Q: What does PET-OMat-S (machine-learned potential) give for LiMnS2 (R-3m) (-1.5% biaxial strain in the (10-10) plane) (remark: not the ground state)?
A: The volume is 16 Å³/atom.

Task: estimate the DFT (PBE) result for rhombohedral ordered NaLiS0.5Se0.5 (R3m).
Answer: volume 21 Å³/atom